Simulation summary

According to GGA-PBEsol, the (001) surface of RuNiGeSi (P21) (9.3 Å film) has a mean nearest-neighbor separation of 2.353 angstrom, a slab thickness d between the centres of the outermost atoms of 8.451 angstrom and a separation of the closest pair of atoms of 2.285 angstrom.
At the GGA-PBEsol level, a C49-titanium disilicide(100) slab (5.3 Å thick) shows a mean nearest-neighbor separation of 2.502 angstrom, a slab thickness d between the centres of the outermost atoms of 3.964 angstrom and a separation of the closest pair of atoms of 2.446 angstrom.